DFT results

GGA-PBEsol gives V3Mn3SnPb [No. 187] (1/1 SL) a formation energy of 0.1 eV/atom.
DFT-LDA gives a 2D sheet of molybdenum(IV) selenide (bilayer, 180° twist, Se above a hollow site) a binding energy of the two layers of 0.169 J/m².